180° wall between polar domains on the (21-30) plane of wurtzite ZnO, IDB*-type boundary kinked every 2½ cells, advancing by displacement of its kinks, biaxially strained by -3% in the plane normal to the polar axis
functional: HSE06 on r2SCAN+rVV10 geometries
remark: not checked against measurements
domain wall energy per unit area: 192.1 mJ/m²
Peierls barrier of the domain wall per unit area: 124.2 mJ/m²

180° domain wall on the (100) plane of Pca2_1 ZrO2, with the tetragonal pattern reversed and the polar layers in register, strained across the polar axis by 0% along a and +3% along b
functional: r²SCAN
remark: not checked against measurements
domain wall energy per unit area: 308 mJ/m²
Eb for moving the whole wall by one step via oxygen crossing the cation plane: 18.0 mJ/m²
ΔP_wall, oxygen crossing the cation plane: 139.3 μC/cm²

the 180° domain wall on (10-10) in wurtzite MgSe, the zigzag inversion boundary IDB*
functional: RPA@r2SCAN on r2SCAN+rVV10 geometries
remark: not checked against measurements; in a short cell, with convergence untested
domain wall energy per unit area: 83 mJ/m²
Peierls barrier of the domain wall per unit area: 187.0 mJ/m²

180° wall between polar domains on the (31-40) plane of wurtzite AlP, IDB*-type boundary kinked every 3½ cells, advancing by displacement of its kinks, biaxially strained by -3% in the plane normal to the polar axis
functional: LDA on r2SCAN+rVV10 geometries
remark: not checked against measurements
domain wall energy per unit area: 283.6 mJ/m²
Peierls barrier of the domain wall per unit area: 137.5 mJ/m²

180° domain wall on the (100) plane of Pca2_1 Hf0.5Zr0.5O2, with the tetragonal pattern reversed and the polar layers in register, cations ordered in planes that alternate along a
functional: PBEsol
remark: not checked against measurements
domain wall energy per unit area: 241.3 mJ/m²
Eb for moving the whole wall by one step via oxygen crossing the cation plane: 51.0 mJ/m²
ΔP_wall, oxygen crossing the cation plane: 133.9 μC/cm²

180° wall between polar domains on the (10-10) plane of wurtzite CdS, zigzag-oriented inversion boundary, IDB* structure
functional: LDA on r2SCAN+rVV10 geometries
remark: not checked against measurements
domain wall energy per unit area: 123.5 mJ/m²
Peierls barrier of the domain wall per unit area: 203.2 mJ/m²

180° wall between polar domains on the (21-30) plane of wurtzite Al0.583Ga0.417N, IDB* wall with one kink per 2.5 unit cells, moving by kink propagation, one random alloy configuration with 216 sites
functional: LDA on r2SCAN+rVV10 geometries
remark: not checked against measurements
domain wall energy per unit area: 345 mJ/m²

180° wall between polar domains on the (10-10) plane of wurtzite Zn0.833Mg0.167O, IDB*-type inversion domain wall (zigzag), one random occupation of a 216-site cell
functional: r2SCAN+rVV10
remark: not checked against measurements
domain wall energy per unit area: 178 mJ/m²
mean ΔEDW,mig (flat wall, single step): 232 mJ/m²